DFT results

Task: estimate the DFT (r2SCAN) result for Br substituting for I in ZrVI6 (P-31m) (1 in 18) (remark: not the ground state).
Answer: total spin moment per cell 9 μB and highest spin magnetic moment among all atomic sites 2.646 μB